DFT results

compound	case	theory	remark	initial-state O 1s core-level shift (CLS) from the mean O binding energy in the defect-free film [eV]	initial-state contribution to the O 1s binding energy shift, referenced to the same atom with no defect present [eV]
amorphous-phase InGaZnO4	O atom (neighbours Ga at 1.81 Å (which has 4 O), In at 2.06 Å (4 O), In at 2.15 Å (6 O); 3.75 Å from the defect) at interstitial H (charge -1; as H on metal; nearest metals In at 1.9 Å, In at 2.2 Å, Ga at 2.6 Å, Ga at 2.6 Å and Zn at 2.8 Å)	r²SCAN	not checked against measurements; a learned potential made the glass; usually not the lowest form at this charge; without the cell's charged background, about 0.2 eV higher per unit of positive charge; with the core hole its sign may differ	-0.29	-0.41